Within PBEsol with a finer k-mesh on r²SCAN+rVV10 geometries, the Pt(111)/w-Al₀.₆₇Sc₀.₃₃N(0001)/Pt(111) capacitor in short circuit (8 cation planes thick, ordered alloy with zigzag chains of the rarer cation, fcc Pt strained to fit the film, abrupt single-domain model, polarized from bottom to top, with one added H atom in the layer of cation plane 2 from the bottom, one per 55 Å², neutral cell) (remark: not checked against measurements) is found to have a formation energy of the added H, relative to H₂ at 0 K, uncorrected of 0.18 eV.